First-principles data

formula  space group  system  functional  remark  surface energy σ [J/m²]
PdRhAs  #129  (1 0 0) surface plane, 7.7 Å thick film  HSE06  doubtful: it includes the strain energy of another functional's geometry  1.38
RuNi2Cu2  R-3m  (11-20) surface, 7.7 Å film  PET-OMat-S (machine-learned potential)  -  2.13
lithium hexafluoroantimonate(V) (LiSbF₆)  #148  (10-10) surface plane, 4.5 Å thick film  HISS+SOC  doubtful: it includes the strain energy of another functional's geometry  1.65
Zr4Ag3  I4/mmm  (100) surface, 8.4 Å film  PET-MAD-S 1.6 (machine-learned potential)  -  1.81